[PET-OMAD-S (machine-learned potential)] theta-tantalum mononitride (P-6m2): second-order elastic constant C44 = 186.8 GPa
[GGA-PBE] BeZnSi2P4 (I-4), at 4 GPa: a-axis lattice constant = 5.194 angstrom, unit cell dimension c = 10.28 angstrom, density = 3.049 g/cm³, average nearest-neighbor distance ⟨dNN⟩ = 2.201 angstrom, Zn-site bond length averaged over the 4 nearest neighbours = 2.321 angstrom
[HSE] SnSSe, isolated sheet (remark: doubtful): conduction band minimum below the vacuum level = 5.26 eV
[PET-OMat-S+D3(BJ) (machine-learned potential)] PbTiI6 (R3): V/N = 38.7 Å3/atom